{"formula": "C replacing O in the TaN(001) / a-Al2O3 / TaN(001) stack with 4.8 O atoms per nm² in excess", "case": "interface #1, 2.1 Å from the electrode's outermost atomic layer, first shell of 2 Al and 1 Ta, 8.0×10¹³/cm²", "xc": "HSE", "remark": "one site in one model", "number of electrons the electrode gains from the defect, from Bader analysis": -0.27, "charge state of the C atom by Bader charge partitioning [e]": -1.83}
{"formula": "sinoite (Si2ON2)", "case": "Hf incorporated on the Si sublattice (Hf(Si))", "xc": "r²SCAN", "remark": "the spin is unsure", "unpaired electron count at charge +1": 1, "unpaired electron count at charge 0": 0.0, "unpaired electron count at charge -2": 0.0}
{"formula": "Hf3Sb", "sg": "I-4", "case": "r2SCAN structure", "xc": "HSE", "(ρ₀λ)_a, constant mean free path [×10⁻¹⁶ Ω m²]": 69.2, "ρ₀λ product along c (constant mean free path approximation) [×10⁻¹⁶ Ω m²]": 28.6, "ρ·λ (constant-MFP model, with ρ taken as 3/Tr σ) [×10⁻¹⁶ Ω m²]": 47.0}
{"formula": "hydroxylated (101) face of α-cristobalite SiO2 with 4.9 OH nm⁻² present as single silanols", "case": "band of the antisymmetric Ru-C stretch of CH bonded to two C and Ru (mixed with the skeletal bend at CH bonded to two C and Ru; one mode per cell) at the reacting site after the step O-H* + Ru(EtCp)(dmpd) → O-Ru(EtCp)* + Hdmpd (dmpd = 2,4-dimethylpentadienyl), 1.6 nm² supercell", "xc": "GGA-PBEsol", "remark": "such values missed their lab check in r2SCAN+rVV10; the product may have lower forms", "harmonic normal-mode frequency [cm^-1]": 491}